| Crystal | Space group | System | measured | Functional | Remark | Result |
|---|---|---|---|---|---|---|
| orthorhombic Ta4W3Ir | Pmmm | Hf_Ta defect (next to 8 W), with 12.5% hafnium | - | DFT (LDA) | - | N(E) within ~0.4 eV of EF 0.571 states/eV per atom |
| rhombohedral SrPdF6(11-20) | R-3m | d_slab = 14.5 Å | - | optB88-vdW | - | electron affinity χ 6.63 eV |
| hexagonal Co3Ni | P-6m2 | - | - | DFT-PBEsol | - | N(E) within ~0.4 eV of EF 1.020 states/eV per atom; DOS spin polarization near EF -55.87 %; largest single-site spin moment (m_max) 1.649 Bohr magnetons |
| cubic SnGe | F-43m | - | - | LAK | - | volume per atom 30.7 Å^3/atom |
| Sb4S3SeTe2 | Cm | Bi substituting for Sb (next to 6 Te), 1 in 12 | - | optB88-vdW | - | substitution energy -0.17 eV |
| monoclinic Ge2N2O | Cm | Ag_Ge defect, substitution level 1/12 | - | DFT-PBEsol | doubtful: it relaxed to a cell whose proportions differ from the given one's by over 8% | substitution energy 7.07 eV |
| alpha-Cu3V2O8 | P-1 | Be substituting for Cu (5-fold site), 1 in 6 | - | DFT (r2SCAN) | doubtful | total spin magnetic moment of the cell 5 Bohr magnetons |
| monoclinic Zr4ZnIn(110) | C2/m | d_slab = 14.5 Å | - | DFT-PBEsol | - | WF 3.87 eV |
| double perovskite Ca2FeReO6(010) | - | d_slab = 5.5 Å | - | vdW-DF2 | - | electron affinity χ 4.67 eV |
| orthorhombic Ca2IrPd3Ga4 | C222 | Sn_Ga defect (site 1 of 3), substitution level 1/12 | - | vdW-DF2 | doubtful: it includes the strain energy of another functional's geometry | substitution energy 0.58 eV |
| tetragonal TiV2 | I4/mmm | - | - | DFT-PBEsol | - | lowest optical phonon frequency at Γ (imaginary shown as negative) 187.6 cm⁻¹ |
| double perovskite MgLa2GeO6 | - | As_O defect, substitution level 1/18 | - | optB88-vdW | doubtful | total spin magnetic moment of the cell 0.125 Bohr magnetons; largest single-site spin moment (m_max) 0.056 Bohr magnetons |
| monoclinic CsRb2I3Br6 | C2/m | - | - | DFT (r2SCAN) | - | enthalpy of formation -1.23 eV/atom |
| MnP-type RhSb(001) | - | d_slab = 6.3 Å | - | DFT (r2SCAN) | - | calculated band gap Eg 0.00 eV |
| orthorhombic Al2In2PAsSb2 | Amm2 | - | - | r²SCAN+rVV10 | doubtful: it includes the strain energy of another functional's geometry | formation energy referenced to the Amm2 phases of Al4PAsSb2 and In4PAsSb2 8.548 meV atom⁻¹ |
| monoclinic KNaLi4Ag2I8 | Cm | - | - | DFT-PBEsol | - | Na–neighbour distance averaged over the 4 closest atoms 3.068 Å; K–neighbour distance averaged over the 4 closest atoms 3.295 Å |
| tetragonal Mn4CoAl5(110) | P4/mmm | d_slab = 7.8 Å | - | hybrid DFT (HSE06) | - | magnetic moment per atom 1.59 Bohr magnetons per atom |
| SrCaWO5 | P1 | - | - | LAK | - | electron band mass 3.40 m₀ |
| cubic RuPdGa2(110) | Fm-3m | d_slab = 6.4 Å | - | DFT-PBEsol | - | WF 4.87 eV |
| Mo5Cr3N8 | Pmm2 | neutral Cr vacancy (site 2 of 2), 32-atom cell | - | PBEsol+DMFT | - | largest screened d-shell local moment in the paramagnetic phase 1.024 Bohr magnetons; max. d-shell μ_inst 2.132 Bohr magnetons |
| orthorhombic NaCa3Bi2H(100) | Immm | d_slab = 9.2 Å | - | DFT-PBEsol | - | electron affinity χ 2.68 eV |
| monoclinic LaAl3O6 | C2/c | - | - | hybrid DFT (HSE06) | - | volume per atom 13.1 Å^3/atom |
| NbTe2 | P63/mmc | sheet, 2 layers | bulk NbTe2 (phase not stated): band gap 0 eV (metallic, no gap) | DFT (LDA) | - | calculated band gap Eg 0.00 eV |
| tetragonal La2Zn2AsSbO2 | P4mm | Cd_Zn defect, substitution level 1/8 | - | r²SCAN+rVV10+SOC | doubtful: it includes the strain energy of another functional's geometry | substitution energy 0.29 eV |